Simulation summary

We ran r2SCAN on an O atom (bonded to 2 Ga and 1 Zn; 2.87 Å from the defect) at an O vacancy holding one H (charge -1; as H on metal; the missing O was bonded to 1 In, 1 Ga and 2 Zn; nearest metals Ga at 2.0 Å, In at 2.1 Å, Zn at 2.3 Å, Zn at 2.4 Å and In at 3.6 Å) in a-InGaZnO4 (remark: not checked against measurements; a learned potential made the glass; it may ionize in a larger cell; metals trap two of the electrons, and in HSE06 such forms are almost never as stable as charge +1; without the cell's charged background, about 0.2 eV higher per unit of positive charge; with the core hole its sign may differ) and found that its ΔE_B(O 1s, initial state) with respect to the pristine-film O average is -0.02 eV and its change in the atom's initial-state O 1s binding energy on introducing the defect is -0.22 eV.